First-principles data

- Sr2Pb2MnFeTaWO12 (Cc): r2SCAN net magnetic moment μ 0.00 μB/atom
- TiPd<sub>4</sub>Cu<sub>3</sub> (Im-3m): r2SCAN net magnetic moment μ 0.08 μB/atom
- Ag2CdAt4 (I-42m): r2SCAN+rVV10 net magnetic moment μ 0.00 μB/atom
- Cu3Os4O12 (C2/m): r2SCAN+U (remark: the magnetic order is undecided) net magnetic moment μ 0.00 μB/atom
- Mn2MoO6 (P-1): HSE06 net magnetic moment μ 0.00 μB/atom
- Zn<sub>2</sub>Fe<sub>3</sub>N<sub>3</sub> (P6<sub>3</sub>/mmc): r2SCAN net magnetic moment μ 0.00 μB/atom
- CsGaPo<sub>2</sub> (C2/c): r2SCAN+rVV10 net magnetic moment μ 0.00 μB/atom
- Dy<sub>2</sub>PdGeO<sub>6</sub> (P2<sub>1</sub>/m): r2SCAN (remark: 4f moments left out) net magnetic moment μ 0.00 μB/atom